First-principles data

formula & space group & case & method & result & expt. \\
\hline
LaMnO$_3$ & Pnma & (001) biaxial strain, ε = -0.8% & GGA-PBEsol & density of states within about 0.4 eV of the Fermi level 0.236 states/eV per atom; spin polarisation near the Fermi level -5.39 %; largest spin moment on one atom 3.054 μB; energy relative to the unstrained cell 1.022 meV/atom; mean in-plane stress, positive in tension -1.481 GPa & unstrained LaMnO3 (Pnma): ordered moment 3.7 μB (for Mn) \\
CrCl2 & Pnn2 & - & PBE0 & largest spin moment on one atom 3.698 μB & CrCl2 (Pnnm): ordered moment 3.68 μB (for Cr, 4.2 K) \\